First-principles data

crystal; symmetry; case; theory; remark; surface energy [J/m²]
NpAs; Fm-3m; (001) surface, 14.3 Å film; PET-OMat-S (machine-learned potential); -; 0.77
AgCu9; C2/m; (010) surface, 3.6 Å film; PET-MAD-S 1.6 (machine-learned potential); -; 1.65
CoCu2(001) surface; I4/mmm; thickness t = 16.5 Å; r2SCAN; doubtful: it includes the strain energy of another functional's geometry; 1.75
SrCuBi(11-20) surface; P6_3/mmc; thickness t = 4.6 Å; PBEsol; -; 0.72